Calculated properties

Task: estimate the HSE06 result for a near-interfacial C_i defect in the SiO2-on-4H-SiC(1-100) structure (site 0.6 Å deep on the a-SiO2 side of interface 2, coordination 1 C + 1 O for q = +2, 1 C + 2 Si for q = -2) (remark: one site in one model; this method missed its lab check).
Answer: optical charge-transition level from charge 0 to -1, relative to the 4H-SiC VBM 3.63 eV, ionic relaxation energy in charge state -1 after a vertical transition from charge state 0 0.69 eV, optical charge-transition level from charge -1 to 0, relative to the 4H-SiC VBM 1.93 eV, ionic relaxation energy in charge state 0 after a vertical transition from charge state -1 1.00 eV and ΔQ = (Σ m_i ΔR_i²)^½ between charge states 0 and -1 2.9 amu^½ Å